Computed values

| Compound | Case | Functional | Remark | Result |
|---|---|---|---|---|
| amorphous SiO2 with 4.1 OH/nm² | reaction C2H5O* + H2O → EtOH + OH* at a full inhibitor layer of ethanol (bound by EtOH + OH* → C2H5O* + H2O; 3.4 per nm²), 1.45 nm² periodic slab, gas held at 10 Pa | transition-state theory on optB88-vdW//r2SCAN+rVV10 | r2SCAN+rVV10 missed its lab check on layers' densities and losses; a lower path may exist; one patch of a glass that a learned potential made; the slab has a lower form | log₁₀ of the net reaction rate per surface site (s⁻¹) at 150 °C, side reactions ignored -10.4; log₁₀ of the net reaction rate per surface site (s⁻¹) at 250 °C, side reactions ignored -8.3; log₁₀ of the net reaction rate per surface site (s⁻¹) at 350 °C, side reactions ignored -6.8; log₁₀ of the net reaction rate per surface site (s⁻¹) at 450 °C, side reactions ignored -5.7 |
| amorphous InGaZnO4 with 6.9 OH groups/nm² | Ti atom (bonded to 4 Cl, and to O of the surface) of intact adsorbed TiCl4, surface coverage 0.86 nm⁻² | r2SCAN ΔSCF on r2SCAN+rVV10 geometries | its lab check passed, but had no case like this; one small patch, and a learned potential made the glass; the surface is metastable, as it has a lower form; its calibration, in a metal, may not carry over; a bond of the surface opens; less sure, as electrons probably drifted into a level that the hole pulls down; less sure for a transition metal in a compound | Ti 2p3/2 core-level binding energy (CLBE, from the surface's pre-adsorption vacuum level, aligned to one measured peak) 462.43 eV |